Simulation summary

Q: What does r2SCAN meta-GGA give for BaScZn (P4/mmm)?
A: The ρλ along the c-axis is 16.11 10⁻¹⁶ Ω m².

Task: estimate the r2SCAN meta-GGA result for ScZr3Al2 (P-4m2).
Answer: ρλ along the c-axis 27.64 10⁻¹⁶ Ω m²

Q: What does r2SCAN meta-GGA give for Pt3Se2 (R32)?
A: The ρλ along the c-axis is 16.57 10⁻¹⁶ Ω m².

Task: estimate the r2SCAN meta-GGA result for CaCdCu (P4/nmm).
Answer: ρλ along the c-axis 24.57 10⁻¹⁶ Ω m²